Computed values

- Y2Ga6As3N5 [Amm2]: mBEEF (remark: doubtful: it includes the strain energy of another functional's geometry) energy of mixing from YGa3N4 and YGa3As4 in the Pmm2 structure 137.2 meV/atom